formula & space group & case & method & remark & result \\
\hline
Cu$_5$SnO$_4$(BO$_3$)$_2$ & #14 & - & r2SCAN+U & without scattering by spins & average lattice thermal conductivity of the isotopically pure crystal at 300 K (BTE, r2SCAN+U) 4.01 W m⁻¹ K⁻¹ \\
Mg$_4$VO$_5$ & #12 & temperature: 300 & r2SCAN+U & without scattering by spins & average lattice thermal conductivity of the isotopically pure crystal at 300 K (BTE, r2SCAN+U) 30.28 W m⁻¹ K⁻¹; κ$_L$ along a at 300 K (BTE, r2SCAN+U) 27.55 W m⁻¹ K⁻¹; lattice thermal conductivity along the c axis at 300 K (BTE, r2SCAN+U) 25.71 W m⁻¹ K⁻¹ \\